Calculated properties

Y<sub>4</sub>Se<sub>3</sub>OF<sub>4</sub> (I4mm)
functional: r2SCAN meta-GGA
remark: doubtful: the cell and its end members may not have kept one structure
energy of mixing from YOF and YSeF in the P4/nmm structure: 114.5 meV/atom

Y<sub>2</sub>SeOF<sub>2</sub> (P4mm)
functional: r2SCAN meta-GGA
remark: doubtful: the cell and its end members may not have kept one structure
energy of mixing from YOF and YSeF in the P4/nmm structure: 286.6 meV/atom